| compound | symmetry | system | theory | remark | result |
|---|---|---|---|---|---|
| Nb₆NiCu | I4/mmm, No. 139 | neutral Ni monovacancy (V_Ni), 32-atom cell | r²SCAN | - | density of states within about 0.4 eV of the Fermi level 0.938 states/eV per atom |
| Pb₅CdS₆ | P-3m1, No. 164 | neutral Pb-on-S antisite (Pb_S) (site 2 of 3), 36-atom cell | HSE | - | theoretical widest gap near the Fermi level 0.240 eV; theoretical gap between filled and empty levels 0.000 eV; net spin moment of the cell 2 μB; largest spin moment on one atom 0.529 μB |
| Sb₂S₂Te | R3m, No. 160 | 2D sheet, 2 layers | rVV10 | doubtful | ionization energy 4.65 eV |
| tetragonal lead(II) titanate | - | vanadium incorporated on the Ti sublattice, 8.33% V | r²SCAN | doubtful: differences from other cells or methods may come from unequal k-meshes, smearings or other settings | largest spin moment on one atom 0.749 μB |
| cadmium dichloride | Fdd2, No. 43 | - | r²SCAN | - | hole mass (harmonic mean over directions) 1.245 m_e |
| Ga₂PSb | P1, No. 1 | neutral Ga monovacancy (V_Ga) (site 3 of 4), 32-atom cell, from the pure elements | DFT-LDA | doubtful: it includes the strain energy of another functional's geometry | formation energy 2.27 eV |
| BaH₄O₂I₂ | C2/c, No. 15 | S incorporated on the I sublattice (S_I), 1 in 8 | HSE | doubtful: a label or description may not fit the structure that was computed | mean distance from the doped site to its 2 nearest neighbours 2.677 Å |
| MgMnAu₂ | Fm-3m, No. 225 | (110) surface plane, 6.8 Å film | r²SCAN | - | magnetic moment 1.15 μB per atom |
| ScAgZn4 | P63mc | - | vdW-DF2 | - | volume 17.0 Å³ per atom |
| In₄Ga₃Sb₇ | I-4m2, No. 119 | Ge incorporated on the Ga sublattice (Ge_Ga) (site 2 of 2), 1 in 6 | vdW-DF2 | - | theoretical gap between filled and empty levels 0.000 eV |
| Rb₂AcOsO₆ | Fm-3m, No. 225 | (110) surface plane, 6.1 Å film | r²SCAN | - | mean distance to the nearest neighbour 2.105 Å; distance between the film's outermost nuclei 4.997 Å; shortest distance between two atoms 1.755 Å |
| NbGaF₆ | P312, No. 149 | neutral interstitial O atom (Oᵢ), 24-atom cell | HISS | - | theoretical widest gap near the Fermi level 3.993 eV; theoretical gap between filled and empty levels 3.993 eV |
| YSc3Cu4 | P4/mmm | Ti substituting for Sc (site 1 of 3), 1 in 12 | PET-OMat-S (machine-learned potential) | - | substitution energy 0.66 eV |
| MgSnAt₄ | C2/m, No. 12 | 2D sheet, 2 layers | DFT-LDA | - | theoretical smallest direct gap 1.853 eV |
| Ca3WN3 | P63/m | (0001) surface, 7.5 Å film | DFT-LDA | - | density of states within about 0.2 eV of the Fermi level 0.433 states/eV per atom |
| Hf₃TiS₈ | R-3m, No. 166 | 2D sheet, 2 layers | TASK | - | ionization energy 6.68 eV |